Computed values

monoclinic Co$_3$NiCu$_2$ (#12), (100) slab, film thickness 4.1 Å
functional: DFT (PBE)
surface energy: 1.74 J/m²

wurtzite BP (#186), (10-10) slab, film thickness 5.5 Å
functional: DFT (PBEsol)
surface energy: 1.63 J/m²

W3Mo4 (C2/m), (110) surface, 4.3 Å film
functional: MACE-MPA-0 (machine-learned potential)
surface energy: 2.99 J/m²

TiMoN (Imma), (100) surface, 6.2 Å film
functional: MACE-MPA-0 (machine-learned potential)
surface energy: 2.17 J/m²

ordered chalcopyrite ZnSnP$_2$, (110) slab, film thickness 6.0 Å
functional: DFT (PBE)
remark: doubtful: it includes the strain energy of another functional's geometry
surface energy: 0.79 J/m²

alpha-Ga$_2$O$_3$ (#167), (0001) slab, film thickness 6.7 Å
functional: PBE+D3(BJ)
remark: doubtful: it includes the strain energy of another functional's geometry
surface energy: 1.32 J/m²

monoclinic Co$_2$Al$_3$ (#12), (100) slab, film thickness 3.7 Å
functional: PET-OMat-S (machine-learned potential)
surface energy: 1.31 J/m²

cubic CdO (#225), (001) slab, film thickness 4.7 Å
functional: RPBE
surface energy: 0.54 J/m²
observed: CdO (Fm-3m): mean surface energy = 0.5 J/m² (rough surface enthalpy from heat of dissolution of powder, heat of solution calorimetry)

rhombohedral CoNiSi$_4$ (#166), (11-20) slab, film thickness 7.6 Å
functional: DFT (PBE)
surface energy: 1.47 J/m²

RuCoSi4 (C2/m), (110) surface, 7.1 Å film
functional: r2SCAN meta-GGA
remark: doubtful: it includes the strain energy of another functional's geometry
surface energy: 1.91 J/m²

trigonal MnFePt (#156), (11-20) slab, film thickness 5.1 Å
functional: DFT-LDA
remark: doubtful
surface energy: 2.82 J/m²

wurtzite ZnTe, (11-20) slab, film thickness 8.7 Å
functional: DFT-LDA
remark: doubtful: it includes the strain energy of another functional's geometry
surface energy: 0.38 J/m²
observed: ZnTe (F-43m): surface energy = 0.56 J/m² ((110) face, fracture energy, fracture experiments)